At the transition-state theory with Eckart tunneling on ωB97M-V//ωB97X-D3(BJ) level, the homogeneous gas reaction in which RhHCl2 and SiH4 swap ligands to yield RhH2Cl and SiH3Cl (remark: not checked against measurements; the pair may lose H2 instead; needs a change of spin, so may be far slower; a path in another spin may be far faster) shows a log10 of the per-collision reaction probability at 100 °C for the triplet pathway in the high-pressure limit of -14.1, a log10 of the per-collision reaction probability at 200 °C for the triplet pathway in the high-pressure limit of -12.1, a log10 of the per-collision reaction probability at 300 °C for the triplet pathway in the high-pressure limit of -10.7 and a log10 of the per-collision reaction probability at 400 °C for the triplet pathway in the high-pressure limit of -9.7. At the optB86b-vdW level, monolayer PtSe2 supported by a polar CuBiP2S6 monolayer (√3×√3 on 1×1 cells, rotated by 30°, the polar layer strained to fit, the polar layer's dipole towards PtSe2, which lies on its side with the Cu) (remark: not checked against measurements) shows a vacuum-to-vacuum electrostatic potential step (top minus bottom) of 0.299 V. At the RPBE//rev-vdW-DF2 level, the reaction Ti(CH3)Cl3* → Ti(CH2)Cl3* + H* on Al-terminated γ-TiAl(110) precovered with 6.6 C2H5 per nm² (1.37 nm² cell) (remark: the surface itself rearranges; the layer rearranges into a higher form than its reference, and a lower one may exist; may include a further rebuilding of the surface; it binds differently on the clean surface) shows a ΔE_TS relative to the clean surface (gas-phase reference for both) of 3.60 eV. According to r2SCAN ΔSCF on HSE06 geometries, a Si atom (bonded to 1 O at 1.62 Å and 3 Si at 2.30 to 2.31 Å; bonded to the added O; 7.4 Å into the Si from the interface) at interstitial O (charge 0; 8.1 Å into the Si from the interface) in a stack of 1.5% biaxially compressed SiO2/Si(001) (remark: atoms' shifts narrowly missed their lab check; one small model of the interface; the frozen core made Si's shifts 12% too large in test molecules) has a binding-energy shift of the Si 2p photoemission line from its mean position in the defect-free Si interior of 0.49 eV.